Calculations on the 24 Zn atoms in amorphous mixed oxide of indium, gallium and zinc in the atomic proportions 4:2:3 (pristine, quenched model 2) with HSE06 on r2SCAN geometries (remark: such values missed their lab check; a learned potential made the glass) yield a mean size of the quadrupole coupling C_Q of ⁶⁷Zn (over all) of 20.3 MHz, a mean size of the quadrupole coupling C_Q of ⁶⁷Zn (over the 18 bonded to 4 O) of 22.7 MHz and a mean size of the quadrupole coupling C_Q of ⁶⁷Zn (over the 6 bonded to 5 O) of 13.0 MHz.
With r2SCAN-D4//ωB97X-D3(BJ), we obtain for gas-phase ion-pair production with cation rearrangement (e⁻ + RuH2Cl2 → RuH2Cl⁺ + Cl⁻ + e⁻) (remark: not checked against measurements; a ground state's spin is unsure) a thermochemical threshold energy at 0 K of 8.76 eV.
With rev-vdW-DF2, we obtain for SiBrCl3* → SiBrCl2* + Cl* on the Si-terminated NbSi2(10-12) surface (remark: not checked against measurements) a reaction energy (each species adsorbed separately) of -1.32 eV.
With ωB97M-V/SMD//B3LYP-D4 with no outer waters, we obtain for the uncharged aqueous species [Fe(C4H4O6)(H2O)3] (octahedral, quintet, ligand bound by 1 alcohol OH and 2 carboxyl O, protonated at alcohol O and coordinated alcohol O; ligand, in any protonation state: L-tartrate) an intrinsic atomic orbital charge on Fe of 1.42 e, an intrinsic atomic orbital charge on the L-tartrate ligand of -1.68 e, a mean intrinsic atomic orbital charge per water ligand of 0.09 e, an intrinsic atomic orbital charge on the most positive H of 0.434 e and a spin population on Fe of 3.78.
With ωB97M-V/C-PCM//B3LYP-D4, we obtain for neutral aqueous hydrolysis of SiF3–OSi(OH)F2 (a cluster mimicking SiO2) at the Si–O bond (associative pathway in pure water, 3 extra explicit H2O) (remark: this method missed its lab check) a Gibbs energy barrier at 25 °C (largest rise from the reactants or any minimum reached first) of 24.3 kJ/mol and a log10 of the Eyring rate per bond in s⁻¹ (25 °C, in pure water) of 8.5.
With optB88-vdW//rev-vdW-DF2, we obtain for MoO(OH)Cl2* → MoO2Cl2* + H* on the Mo/N-terminated β-Mo2N(001) surface (remark: this method puts whole depositions too far uphill) a reaction energy (each species adsorbed separately) of -0.58 eV.
With r2SCAN ΔSCF on r2SCAN+rVV10 geometries, we obtain for a W atom (in Cl4W; bonded to 4 Cl, and to 3 Mo of the surface) of the adsorbed product of the step WCl5 → WCl4* + Cl* on clean Mo(110) surface (surface coverage 0.89 nm⁻²) (remark: its lab check passed, but had no case like this; its calibration, in a metal, may not carry over; the product may have lower forms; less sure for a transition metal in a compound) a core-level W 4f7/2 binding energy (from the Fermi level, calibrated to one measured line) of 31.54 eV.
Calculations on WSi2 in #139 (C11b structure, uniaxial tension along [110], all other stress components relaxed) with r2SCAN (remark: past the first instability in r2SCAN) yield a distance between the W-Si neighbours that the load stretches most (at 12.5% tensile strain) of 2.853 Å, a distance between the W-Si neighbours that the load stretches most (at 15% tensile strain) of 2.903 Å, a distance between the W-Si neighbours that the load stretches most (at 17.5% tensile strain) of 2.954 Å, a distance between the W-Si neighbours that the load stretches most (at 20% tensile strain) of 3.006 Å, a distance between the W-Si neighbours that the load stretches most (at 22.5% tensile strain) of 3.058 Å and a distance between the W-Si neighbours that the load stretches most (at 25% tensile strain) of 3.110 Å.
With r2SCAN+rVV10, we obtain for Fe-doped monoclinic ZrO2 (P21/c) with Fe on 18.8% of cation sites and charge-compensating vacancies on 4.69% of O sites (σ = 0, single SQS configuration, Zr26Fe6O61) (remark: not checked against measurements; an electronic state is unsure) an energy relative to the polar Pca21 phase of -52.4 meV per formula unit.
Calculations on an O atom (bonded to 1 In, 1 Ga and 1 Zn; 3.50 Å from the defect) at an O vacancy holding two H (charge 0; as two H on metals; the missing O was bonded to 1 Ga and 2 Zn; nearest metals Zn at 1.7 Å, Ga at 2.2 Å, Zn at 2.6 Å, Zn at 3.3 Å and Ga at 3.7 Å) in low-density a-InGaZnO4 (ρ = 5.53 g/cm³) with r2SCAN (remark: such values missed their lab check; a learned potential made the glass; includes a lasting rearrangement of the glass) yield a quadrupole coupling C_Q of ¹⁷O of 4.94 MHz and a field-gradient asymmetry η of 0.61.
Calculations on the Zr_Al–V_Al complex in wurtzite AlN in #186 (most stable geometry for each charge state) with r2SCAN (remark: not checked against measurements) yield a relaxation volume (charge -1, Fermi level at the valence band top) of 10.1 Å³, a relaxation volume (charge -1, Fermi level at the conduction band bottom) of 3.3 Å³, a slope of the formation energy with tensile biaxial strain in the (001) plane (charge -1, Fermi level at the valence band top) of -476 meV/%, a slope of the formation energy with tensile strain under uniaxial stress along [100] (charge -1, Fermi level at the valence band top, minimum over orientations) of -179 meV/% and a slope of the formation energy with tensile strain under uniaxial stress along [100] (charge -1, Fermi level at the valence band top, maximum over orientations) of -165 meV/%.
With rev-vdW-DF2, we obtain for CH3CH(CH2)CH3 ligand loss from Al(CH3CH(CH2)CH3)Br2* to give AlBr2* and CH3CH(CH2)CH3* on aluminum-terminated γ-TiAl(110) (remark: the saddle has no imaginary mode on a rigid slab) a Al-C distance in the transition state (breaking bond) of 2.55 Å, a net Bader charge on the adsorbate in the transition state of -1.43 e and a zero-point correction to the forward barrier of 0.00 eV.
Calculations on the reaction OH(surface) + 1/2 Br2(g) → Br(surface) + 1/2 O2(g) + 1/2 H2(g) on hydroxylated bixbyite In2O3(111), with 3.4 bridging OH per nm², after replacing 0.6 OH per nm² by Br (1.78 nm² cell) with HSE06//r2SCAN+rVV10 (remark: not checked against measurements) yield a mean reaction energy (from zero up to this coverage) of 0.82 eV.
Calculations on the etch step F2(g) → F (on a further Si and a further Si) + F (on the site's own Si), with the surface's Si-Si parted (the first reaction of F2 near the Si-Si dimer bond of (*Si)2(*SiH)SiH) on H-terminated Si(100)-(2×1), one H per dimer atom (1.18 nm² slab cell) with HSE06-D3(BJ)//r2SCAN+rVV10 (remark: not checked against measurements) yield a reaction energy (from the separated reactants to the product) of -5.69 eV.
With PBE0-D3(BJ)/SMD//B3LYP-D4, we obtain for the Ge–N hydrolysis step in wet etching of surface-oxidized germanium nitride by pure water (Ge(OH)3-NHGe(OH)3 cluster) (associative pathway in pure water, 3 extra explicit H2O) (remark: this method missed its lab check) a Gibbs energy of the reactant complex relative to the separated reactants (25 °C) of 0.5 kJ/mol, a Gibbs energy of the first transition state relative to the separated reactants (Ge-O forms, 25 °C) of 55.7 kJ/mol, a Gibbs energy of the first intermediate relative to the separated reactants (adduct, 25 °C) of 45.7 kJ/mol, a Gibbs energy of the second transition state relative to the separated reactants (2 H transfers, 25 °C) of 45.5 kJ/mol, a Gibbs energy of the second intermediate relative to the separated reactants (adduct, 25 °C) of 2.4 kJ/mol and a Gibbs energy of the third transition state relative to the separated reactants (Ge-N breaks, 25 °C) of 15.1 kJ/mol.
Calculations on NH2N(a) → NHN(a) + H(a) on the Rh(111) facet with r2SCAN+rVV10//rev-vdW-DF2 (remark: the same calculation in rev-vdW-DF2 missed its lab check; the slab's lower magnetic state isn't used) yield an activation barrier from the adsorbed reactant of 1.23 eV.
Calculations on the reaction 3 Ir(EtCp)(cod)(g) + 5 SiH2Cl2(g) → Ir3Si5(s) + 3 cyclo[C(CHCH3)CHCHCHCH](g) + 3 CHCCCH(g) + 6 C2H2(g) + 21/2 H2(g) + 10 HCl(g) (cod: 1,5-cyclooctadiene) with rev-vdW-DF2 (remark: this method missed its lab check, putting depositions too far uphill) yield an electronic reaction energy of 34.38 eV, a reaction free energy with each gas at 1 bar (200 °C) of 13.30 eV, a reaction free energy with each gas at 1 bar (300 °C) of 9.61 eV and a reaction free energy with each gas at 1 bar (400 °C) of 5.88 eV.
With optB88-vdW//rev-vdW-DF2, we obtain for CH3CH(CH3)CH2CH(CH3)CH3(a) → CH3CH(CH3)CH2C(CH3)CH3(a) + H(a) on the Ru(10-11) facet (remark: not checked against measurements) a reaction energy (each species adsorbed separately) of 0.03 eV.
With r2SCAN, we obtain for a Ga atom (bonded to 4 O; to 5 O without the defect; 2.31 Å from the defect) at an O vacancy holding one H (charge -1; as H on metal; the missing O was bonded to 3 Ga; nearest metals Ga at 1.4 Å, Zn at 2.0 Å, Ga at 2.3 Å, Zn at 3.0 Å and Ga at 3.2 Å) in amorphous mixed oxide of indium, gallium and zinc in the atomic proportions 1:2:1 (remark: not checked against measurements; a learned potential made the glass; metals trap two of the electrons, and in HSE06 such forms are almost never as stable as charge +1; without the cell's charged background, about 0.2 eV higher per unit of positive charge; with the core hole its sign may differ) an initial-state Ga 1s binding-energy shift (relative to its element's mean in the defect-free film) of 0.10 eV and an initial-state Ga 1s binding-energy shift (relative to the same atom without the defect) of 0.20 eV.
With r2SCAN+rVV10, we obtain for Cu/Ti(0001) (single adatom) (remark: this method missed its lab check on barriers) a hopping diffusion barrier in the easiest direction of 0.023 eV.
With ωB97M-V/SMD//B3LYP-D4, we obtain for the reaction of H3O⁺(aq) with the B2O3 model cluster B(OH)2-OB(OH)2 that hydrolyzes the B–O bond (3 extra explicit H2O, [etchant] = 1 M, associative pathway) (remark: this method missed its lab check; probably too high, as the hydronium must stay beside the bond) a gas-phase electronic part of the Gibbs energy barrier at 25 °C of -15.9 kJ/mol, a continuum solvation part of the Gibbs energy barrier at 25 °C of 6.5 kJ/mol, a zero-point part of the Gibbs energy barrier at 25 °C of 12.6 kJ/mol, a thermal enthalpy part of the Gibbs energy barrier at 25 °C of -5.2 kJ/mol and an entropic (-TΔS) part of the Gibbs energy barrier at 25 °C of 64.3 kJ/mol.
With PBE0-D3(BJ)//ωB97X-D3(BJ), we obtain for the gas-phase dissociative electron attachment e⁻ + Si(nBu)Cl3 → Si(nBu)Cl2 + Cl⁻ (remark: not checked against measurements) a thermochemical threshold energy at 0 K of 1.17 eV.
With B2GP-PLYP-D3(BJ)//ωB97X-D3(BJ), we obtain for gaseous TiCl(OMe)⁻ (doublet, anion of: chloro(methoxo)titanium) (remark: spin-contaminated) an electronic energy of the quartet relative to the doublet of 0.42 eV.
With PBEsol on r2SCAN+rVV10 geometries, we obtain for a free-standing brookite TiO2(100) slab with 6 cation layers (O exchanged for NH on both surfaces at 1 per 28 Å² each, indexed to lattice parameters 9.2, 5.4 and 5.1 Å) (remark: not checked against measurements; these methods wrongly put other TiO2 phases below rutile) an energy relative to the bulk rutile (P42/mnm) phase and free NH3 and H2O at 0 K of 433.8 meV per cation and an energy of the crystal that it was cut from relative to the bulk rutile (P42/mnm) phase of -41.9 meV per cation.